DFT results

compound  space group  functional  formation enthalpy [eV/atom]
monoclinic MnPbLi₄O₆  No. 15  r2SCAN+U  -1.9
Pt5Ge  C2/m  DFT-r2SCAN  -0.2